DFT results

formula, symmetry, case, experiment, functional, result
ZnPo, "F-43m, no. 216", "neutral Vac_{Po} defect, 32-atom cell", -, DFT-r2SCAN, calculated widest gap near the Fermi level 0.691 eV; calculated gap between filled and empty levels 0.691 eV
alpha-quartz SiO2, P3221, "Fe substituting for Si, 1 in 9", "undoped SiO2 (quartz, P3121): band gap 9.0 eV (approximate)", HSE06+SOC, "calculated widest gap near the Fermi level 2.399 eV; calculated gap between filled and empty levels 2.131 eV; net spin moment of the cell 3.998 μB; largest spin moment on one atom 3.437 μB; largest orbital moment on one atom, in size 0.007 μB"